compound	symmetry	functional	atomic volume [Å3/atom]
La2PtCuGe2	P-6m2	r2SCAN	22.7